Computed values

Zr2SiGeO8 (space group I-4m2) / mBJ / directionally averaged hole effective mass (harmonic mean) 3.422 m_0